{"compound": "InGaZnO4", "space_group": "P2/m", "system": "native O interstitial (O_i), Ga and Zn ordered in rows, charge -2, C1 symmetry, atom: the defect's O, with 1 Ga and 3 Zn as neighbours", "method": "r2SCAN", "remark": "the defect has a further local mode, which wasn't calculated; may depend on the cell's size and k-points", "largest wavenumber from the one-atom partial Hessian (rest of the lattice frozen) [1/cm]": 597, "middle principal Einstein frequency of the atom with the rest of the lattice held fixed [1/cm]": 471, "lowest vibrational wavenumber from the single-atom partial Hessian (all other atoms frozen) [1/cm]": 415}
{"compound": "C interstitial near the SiO2/4H-SiC(11-20) interface", "system": "in a-SiO2, 2.2 Å from interface 1, bonded to 1 O + 1 Si for q = +2 and 1 O + 2 Si for q = -2", "method": "TASK", "remark": "one site in one model; includes a wider rearrangement of the stack; the same calculation in HSE06 missed its lab check", "effective Hubbard correlation energy U of the defect at charge 0 [eV]": 3.48}
{"compound": "Re3N", "space_group": "P-6m2", "system": "at the r2SCAN equilibrium geometry", "method": "r2SCAN + SOC", "product of bulk resistivity and electron mean free path for current along a, with constant mean free path [×10⁻¹⁶ Ω m²]": 10.4, "product of bulk resistivity and electron mean free path for current along c, with constant mean free path [×10⁻¹⁶ Ω m²]": 6.39, "ρλ (constant λ, from direction-averaged σ) [×10⁻¹⁶ Ω m²]": 8.62}
{"compound": "(-111)-oriented monoclinic HfO2 after surface hydroxylation (2.3 × 10¹⁴ terminal and 2.3 × 10¹⁴ bridging OH groups/cm²)", "system": "surface Hf atom (bonded to 6 O, and to O of the adsorbate; 1.6 Å below the adsorbate-free surface's top heavy atom; one of 2 alike) beside intact adsorbed Si(nPr)(OMe)3, adsorbate coverage of 0.76 per nm²", "method": "r2SCAN on r2SCAN+rVV10 geometries", "atoms-in-molecules (AIM) charge on Hf in the ground state [e]": 2.66, "Bader charge of Hf with the core hole (hole charge included) [e]": 2.81, "max–min spread in initial-state Hf 4f7/2 chemical shifts among like atoms [eV]": 0.10}